Calculated properties

Task: estimate the DFT-HSE06 result for AcBiFe$_{2}$O$_{6}$ (R3, #146).
Answer: calculated band-gap energy 3.36 eV

Q: What does PBEsol+DMFT at 600 K with a fixed double counting give for LiFeCoGe (F-43m, #216) (double counting: fixed, kelvin: 600)?
A: The percentage of magnetic-ion-derived states at the poorer edge of the DMFT gap E$_{g}$, reported as 0 if E$_{g}$ is zero or set by a wide band is 0.0 %.

Task: estimate the DFT-r2SCAN result for RbIrF$_{6}$ (R-3, #148) (remark: the magnetic order is undecided).
Answer: magnetic moment per atom 0.00 Bohr magnetons per atom

Q: What does DFT-HSE06 give for NaH2BCO5 (P-1)?
A: The calculated band-gap energy is 7.58 eV.